{"formula": "w-Al0.67Sc0.33N(0001) capacitor (Pt(111) electrodes, shorted, V = 0)", "case": "8 cation planes thick, ordered alloy with zigzag chains of the rarer cation, fcc Pt strained to fit the film, abrupt single-domain model, with Ta in place of the metal of the electrode's first plane at its top interface, polarized away from the top interface, at the interface that the polarization points toward", "xc": "r2SCAN+rVV10", "remark": "not checked against measurements; an electrode reconstructed", "areal density of Al(film)–Pt(electrode) contacts [per nm²]": 10.9, "shortest distance from a film aluminum atom to an electrode platinum atom [Å]": 2.50, "average Al(film)–Pt(electrode) contact distance [Å]": 2.70, "areal density of Sc(film)–Pt(electrode) contacts [per nm²]": 14.5, "shortest distance from a film scandium atom to an electrode platinum atom [Å]": 2.70, "average Sc(film)–Pt(electrode) contact distance [Å]": 3.11}